According to AM05, Sc4RuCo (I422) (at 2 GPa) has a near-Fermi-level density of states (DOS, window half-width ≈ 0.2 eV) of 1.052 states/eV per atom.